Simulation summary

ZB GaAs, N at an interstitial site, q = +1, point group Cs by PBEsol at r²SCAN's lattice (remark: the structure may be metastable in r2SCAN) => d(N–Ga) at the defect (64-atom host supercell, 1 k-point) 1.861 Å
3C-GaP, O-for-P substitution adjacent to a N-for-P substitution, q = +1, point group Cs by RPBE at r²SCAN's lattice => minimum N-Ga bond distance at the defect in the 64-site cell with one k-point 1.974 Å, average O–Ga bond length (3 bonds of the defect O, 64-site supercell, single k-point) 2.042 Å